Simulation summary

crystal & symmetry & experimental value & theory & remark & result \\
\hline
MnTe & F-43m & a = 6.338 Å (α, zinc blende, 298 K); MnTe (α, NiAs type, P63/mmc): density = 6.062 g/cm³ (298 K, X-ray unit cell volume) & GGA-PBEsol & not the ground state & density 5.009 g/cm³; mean NN distance 2.699 Å; lattice parameter along the a axis 6.232 Å; ⟨d⟩ from the Mn site to its 4 NNs 2.699 Å \\
Be2Cd3SSe4 & I-4m2, no. 119 & - & GGA-PBEsol & - & density 5.179 g/cm³; mean NN distance 2.421 Å; lattice parameter along the a axis 3.917 Å; unit cell dimension c 29.39 Å; ⟨d⟩ from the Cd site to its 4 NNs 2.601 Å \\